Q: What does GGA-PBEsol give for Sn substituting for Si (site 13 of 13) in Ge2Si13C (Cm) (1 in 39)?
A: The density of states within about 0.4 eV of the Fermi level is 0.081 states/eV per atom.

Task: estimate the HSEsol+SOC result for the (100) surface of La3Ir (Pnma) (3.7 Å film) (remark: doubtful: it includes the strain energy of another functional's geometry).
Answer: surface energy 1.13 J/m²

Q: What does BEEF-vdW give for Tl2LiAgBr2Cl2 (Pmm2)?
A: The volume is 31.0 Å³ per atom.

Q: What does r²SCAN give for a Mn_Ni center (site 2 of 3) in IrCo₁₀Ni₃ (P3m1) (16.7% Mn-doped)?
A: The density of states within about 0.4 eV of the Fermi level is 0.801 states/eV per atom, the spin polarisation near the Fermi level is -57.83 %, the net spin moment of the cell is 43.52 μB and the largest spin moment on one atom is 3.199 μB.

Task: estimate the GGA-PBEsol result for the (100) facet of In₂PAs (Pca2₁) (10.9-Å-thick slab).
Answer: electron affinity 4.41 eV

Q: What does GGA-PBEsol give for WTiSi₂ (Pmn2₁)?
A: The volume is 14.2 Å³ per atom.

Q: What does HSEsol give for the (100) surface of Mg2CuInS4 (I-42m) (14.0 Å film)?
A: The ionization energy is 5.80 eV.

Task: estimate the HSE result for a neutral Asᵢ center in In₂GaAl₃As₆ (P3m1) (periodic cell with 36 atoms).
Answer: calculated widest gap near the Fermi level 0.568 eV and calculated gap between filled and empty levels 0.000 eV

Q: What does GGA-PBEsol give for the (010) facet of CsHgBrI₂ (P2₁/m) (10.1-Å-thick slab)?
A: The surface energy is 0.07 J/m².

Q: What does GGA-PBEsol give for a Zr_Lu center in Lu₂MnSe₄ (I4₁/amd) (substituted fraction x = 1/8)?
A: The lattice constant a is 7.930 Å, the lattice constant c is 11.20 Å, the mean distance from the doped site to its 6 nearest neighbours is 2.706 Å and the change in volume per atom is -1.272 %.

Task: estimate the vdW-DF2 result for Mg₆Ir₄ZnCdSi₄ (Cm) (remark: doubtful: it includes the strain energy of another functional's geometry).
Answer: energy of mixing from Mg3Ir2ZnSi2 and Mg3Ir2CdSi2 in the P3m1 structure 3.461 meV/atom

Q: What does HSE give for MgHg₃STe₃ (Amm2)?
A: The hole mass (harmonic mean over directions) is 0.123 m_e.

Task: estimate the r2SCAN+rVV10 result for the (010) surface of SrNiF4 (Cmc21) (21.5 Å film) (remark: not the ground state).
Answer: magnetic moment 0.33 μB per atom

Q: What does HSE give for the (010) facet of MgSbSe₂I (C2/m) (6.1-Å-thick slab)?
A: The mean distance to the nearest neighbour is 2.633 Å, the distance between the film's outermost nuclei is 4.108 Å and the shortest distance between two atoms is 2.407 Å.

Task: estimate the r²SCAN result for the (112̄0) facet of TbGa₂ (P6/mmm) (4.2-Å-thick slab) (remark: doubtful: the cell isn't fully relaxed).
Answer: surface energy 1.33 J/m²

Task: estimate the r²SCAN result for Ca₈Pd₃Au₃Zn₂ (Fmm2).
Answer: volume 24.8 Å³ per atom

Task: estimate the r2SCAN+SOC result for a neutral V_In center in ScTi₂InC (P4/mmm) (periodic cell with 30 atoms).
Answer: density of states within about 0.4 eV of the Fermi level 0.790 states/eV per atom

Task: estimate the SCAN result for PdCd3 (P63/mmc) (remark: doubtful: it includes the strain energy of another functional's geometry).
Answer: formation energy -0.24 eV per atom

Task: estimate the r²SCAN result for Sr2Ni3Pd3Sn (P1).
Answer: mean distance from Ni to its 9 nearest neighbours 2.768 Å

Q: What does MS0 give for Rh3Ru4Ti (Pmm2)?
A: The density of states within about 0.4 eV of the Fermi level is 0.833 states/eV per atom.

Q: What does GGA-PBEsol give for an Ag_Pd center (11-fold site) in Pd₇SnGe₂ (Fmmm) (substituted fraction x = 1/21)?
A: The substitution energy is 0.97 eV.

Q: What does r²SCAN give for the (101) facet of La₄Sc (I4/mmm) (3.6-Å-thick slab)?
A: The surface energy is 1.00 J/m².

Task: estimate the HSE result for the (001) surface of Au5Zn2Al2 (C2/m) (10.4 Å film).
Answer: work function 4.47 eV

Task: estimate the GGA-PBEsol result for a neutral V_Sn center in Zr₅AlSn₃ (P6₃/mcm) (36-atom supercell, referenced to the pure elements).
Answer: formation energy 4.15 eV

Task: estimate the r²SCAN result for PdRuF₆ (R3̄).
Answer: largest spin moment on one atom 1.400 μB

Q: What does vdW-DF give for a (100)-oriented slab of Ir₄Al (approx. thickness: 9 Å, orientation: {310} (parent cubic basis), substitution: Co for outermost Ir)?
A: The density of states within about 0.2 eV of the Fermi level is 1.106 states/eV per atom, the spin polarisation near the Fermi level is -26.19 % and the largest spin moment on one atom is 1.686 μB.

Task: estimate the r2SCAN+SOC result for the (001) facet of Sc₂GeTe₄ (P1̄) (19.2-Å-thick slab).
Answer: ionization energy 5.02 eV

Task: estimate the GGA-PBEsol result for Fe substituting for Ni in Y2NiGe3 (P6/mmm) (1 in 4) (remark: doubtful).
Answer: net spin moment of the cell 1.265 μB

Q: What does r2SCAN+D3(BJ) give for a Nb_Ti center (site 2 of 2) in TiTaRu₂ (Cmmm) (substituted fraction x = 1/6)?
A: The substitution energy is 1.44 eV.

Q: What does MACE-MPA-0 (machine-learned potential) give for NiPd₇Al₈ (R3)?
A: The bulk modulus is 140 GPa.

Task: estimate the r2SCAN-L result for CsZnAgS₂ (Cmme).
Answer: volume 26.6 Å³ per atom

Task: estimate the GGA-PBEsol result for the (100) facet of Zn₅S₄Te (I4̄) (17.4-Å-thick slab).
Answer: electron affinity 4.15 eV